B2GP-PLYP-D3(BJ)//ωB97X-D3(BJ) gives the gas-phase ion-pair formation e⁻ + i-Si4H10 → Si(SiH3)3⁺ + H⁻ + e⁻ (remark: not checked against measurements) a 0 K thermochemical threshold energy of 10.15 eV. ωB97M-V//ωB97X-D3(BJ) predicts that the gas-phase dissociative ionization e⁻ + ZrF2(OH)2 → ZrF(OH)2⁺ + F + 2 e⁻ (remark: not checked against measurements) has a 0 K thermochemical threshold energy of 13.50 eV. PBE0-D3(BJ)//ωB97X-D3(BJ) gives gas-phase negative ion formation via e⁻ + P(O)H → PO⁻ + H (remark: not checked against measurements) a 0 K thermochemical threshold energy of 1.44 eV. B2GP-PLYP-D3(BJ)//ωB97X-D3(BJ) predicts that the gas-phase EI fragmentation pathway Ga(SiH3)3 + e⁻ → [Ga(SiH3)2]⁺ + SiH3 + 2e⁻ (remark: not checked against measurements) has a 0 K thermochemical threshold energy of 8.95 eV. PBE0-D3(BJ)//ωB97X-D3(BJ) gives the H⁻ + Si(NH2)2⁺ ion-pair channel of gas-phase SiH(NH2)2 under electron impact (remark: not checked against measurements) a 0 K thermochemical threshold energy of 9.27 eV. r2SCAN-D4//ωB97X-D3(BJ) predicts that the gas-phase dissociative ionization e⁻ + CH2=CMeCOOMe → CH3OC(O)CCH2 + CH3⁺ + 2 e⁻ (parent molecule: methyl methacrylate) has a 0 K thermochemical threshold energy of 14.11 eV. B2GP-PLYP-D3(BJ)//ωB97X-D3(BJ) gives the gas-phase ion-pair formation e⁻ + Ru(allyl)Br(CO) → Ru(allyl)Br⁻ + CO⁺ + e⁻ (remark: not checked against measurements) a 0 K thermochemical threshold energy of 14.52 eV. B2GP-PLYP-D3(BJ)//ωB97X-D3(BJ) predicts that the neutral Cl loss channel in DEA to gaseous SbCl3(NH3) leaving SbCl2(NH3)⁻ as a loosely bound complex (remark: not checked against measurements; a ground state's spin is unsure) has a 0 K thermochemical threshold energy of 1.65 eV. r2SCAN-D4//ωB97X-D3(BJ) gives the gas-phase ion-pair formation e⁻ + MgH(OiPr) → Mg(OiPr)⁺ (rearranged) + H⁻ + e⁻ (remark: not checked against measurements) a 0 K thermochemical threshold energy of 9.27 eV. PBE0-D3(BJ)//ωB97X-D3(BJ) gives the gas-phase dissociative ionization e⁻ + SiF2(OH)2 → SiF2(OH)⁺ + OH + 2 e⁻ (remark: not checked against measurements) a 0 K thermochemical threshold energy of 14.02 eV. B2GP-PLYP-D3(BJ)//ωB97X-D3(BJ) predicts that the gas-phase DEA channel RuF(NH2) + e⁻ → RuF + NH2⁻ (remark: not checked against measurements) has a 0 K thermochemical threshold energy of 2.72 eV. PBE0-D3(BJ)//ωB97X-D3(BJ) predicts that the gas-phase dissociative ionization e⁻ + GaMe2(OSiMe3) → GaMe(OSiMe3) + CH3⁺ + 2 e⁻ (remark: not checked against measurements) has a 0 K thermochemical threshold energy of 13.07 eV.